Calculated properties

Q: What does r2SCAN meta-GGA give for Sr$_{2}$Ni$_{4}$Ga$_{3}$Si (No. 115)?
A: The plasma frequency is 4.11 eV, the rms Fermi velocity is 4.36 ×10⁵ m/s, the resistivity times mean free path is 13.4 ×10⁻¹⁶ Ω m², the lowest plasma frequency is 2.73 eV, the highest plasma frequency is 4.65 eV and the resistivity times mean free path along best axis is 10.5 ×10⁻¹⁶ Ω m².

Task: estimate the r2SCAN meta-GGA result for TiIrP (No. 11).
Answer: plasma frequency 1.88 eV, rms Fermi velocity 2.30 ×10⁵ m/s, resistivity times mean free path 34.6 ×10⁻¹⁶ Ω m², lowest plasma frequency 1.19 eV, highest plasma frequency 2.59 eV and resistivity times mean free path along best axis 19.5 ×10⁻¹⁶ Ω m²